First-principles data

| crystal | space group | system | theory | remark | result |
|---|---|---|---|---|---|
| CdGeN2 | R3m, rhombohedral | constrained to the CdSiN2 lattice | DFT-PBEsol | doubtful | density of states within about 0.2 eV of the Fermi level 0.072 states/eV per atom |
| W2Ag | Fmmm | - | DFT-PBEsol | - | density of states within about 0.2 eV of the Fermi level 0.700 states/eV per atom; mean Fermi velocity 5.175 10⁵ m/s; Drude plasma energy (mean over directions) 6.368 eV; resistivity times mean free path, ρλ (mean over directions) 7.760 10⁻¹⁶ Ω m² |